Computed values

r2SCAN gives substitutional F at the O site in amorphous InGaZnO4 quenched at 3 K/ps (charge -1, as a fluoride ion, with two electrons trapped near it, with F bonded to Ga at 1.97 Å, In at 2.18 Å) (remark: a learned potential made the glass; the ion has left its site, so it's more like an interstitial near a neutral vacancy) a highest defect-mode frequency in the harmonic, fixed-host approximation of 399 cm-1 and a Bader effective charge of that F of -0.80 e.